Formula & Space group & Case & Method & Remark & net magnetic moment μ [μ_B/atom] \\
\hline
Ba1 Fe1 P2 Rh1(100) surface & I-4m2, no. 119 & 3.8 Å thick film & HSE & doubtful & 0.61 \\
Al2 Mn1 V1 & - & (110) slab, thickness ≈ 12 Å & BEEF-vdW & doubtful & 0.16 \\